When CaF2-type NiSi<sub>2</sub> is calculated with r2SCAN meta-GGA, the r2SCAN work of adhesion to Al(111) is 1.60 J/m2, the r²SCAN-calculated excess energy per unit area of the interface with Al(111) is 0.47 J/m2 and the r2SCAN wetting ratio with Al(111) is 0.85.
When C49 HfSi2 in Cmcm is calculated with r2SCAN meta-GGA, the r2SCAN work of adhesion to Al(111) is 1.55 J/m2, the r²SCAN-calculated excess energy per unit area of the interface with Al(111) is 0.82 J/m2 and the r2SCAN wetting ratio with Al(111) is 0.82.
We ran r2SCAN meta-GGA on hexagonal NbSi<sub>2</sub> and found that its r2SCAN work of adhesion to Al(111) is 2.78 J/m2, its r²SCAN-calculated excess energy per unit area of the interface with Al(111) is 0.56 J/m2 and its r2SCAN wetting ratio with Al(111) is 1.47.
We ran r2SCAN meta-GGA on Mn<sub>5</sub>Y<sub>12</sub>C<sub>15</sub> in P-62m and found that its r2SCAN work of adhesion to Al(111) is 1.79 J/m2.